[DFT-r2SCAN] α-quartz BeF2 [P3121]: minimum Be–F interatomic distance = 1.55 Å
[HSE06 with spin–orbit coupling] Tl₂HgGeTe₄ [No. 121], n-type carriers: thermopower at 600 K for a doping level of 1e+18 cm⁻³ = -301 uV/K, thermopower at 600 K for a doping level of 1e+19 cm⁻³ = -278 uV/K, thermopower at 600 K for a doping level of 1e+20 cm⁻³ = -131 uV/K, thermopower at 600 K for a doping level of 1e+21 cm⁻³ = -57 uV/K
[r2SCAN+U] Mg₂NiTa₂O₈ [No. 15]: u_rms(Ta) along a at 298 K = 0.060 Å, u_rms(Ta) along b at 298 K = 0.060 Å, Ta c-axis RMS displacement at 298 K = 0.057 Å, u_rms(O) along a at 298 K = 0.077 Å, u_rms(O) along b at 298 K = 0.074 Å, O c-axis RMS displacement at 298 K = 0.073 Å
[DFT-r2SCAN] Nd2RhSi3 [P6/mmm]: rms vibrational amplitude of neodymium along a single axis at T = 0 K = 0.035 Å, rms vibrational amplitude of rhodium along a single axis at T = 0 K = 0.037 Å, rms vibrational amplitude of silicon along a single axis at T = 0 K = 0.049 Å
[r2SCAN with spin–orbit coupling] CaAu₂F₁₂ [No. 5], hole transport (remark: The holes are so heavy that they may hop rather than move in bands, which the calculation assumes): maximum power factor divided by relaxation time at 300 K = 4.9 ×10¹⁰ W/(m K² s), maximum power factor divided by relaxation time at 600 K = 3.8 ×10¹⁰ W/(m K² s), maximum power factor divided by relaxation time at 900 K = 3.0 ×10¹⁰ W/(m K² s)
[DFT-r2SCAN] Al₁₀Ge₂O₁₉ [No. 36]: maximum longitudinal piezoelectric stress coefficient = 0.19 C m⁻², maximum longitudinal piezoelectric strain coefficient = 1.2 pC/N, largest shear piezoelectric strain coefficient = 2.2 pC/N, absolute value of the hydrostatic piezoelectric charge coefficient = 1.0 pC/N, piezoelectric voltage constant g_33 maximized over crystal orientation = 18.3 mV m/N, square of the maximum thickness-mode electromechanical coupling factor = 0.2 %
[r2SCAN+rVV10] WSe₂ [No. 186], at 300 K: frequency ω at which the normalized cumulative κ_L of 100 nm grains reaches 50% = 79 1/cm, frequency ω at which the normalized cumulative κ_L of 100 nm grains reaches 90% = 120 1/cm
[DFT-r2SCAN] MgZr₃N₄ [No. 139]: Mg c-axis RMS displacement at 298 K = 0.066 Å, Mg RMS displacement ⊥ c at 298 K = 0.068 Å, Zr c-axis RMS displacement at 298 K = 0.053 Å, Zr RMS displacement ⊥ c at 298 K = 0.051 Å, N c-axis RMS displacement at 298 K = 0.061 Å, N RMS displacement ⊥ c at 298 K = 0.060 Å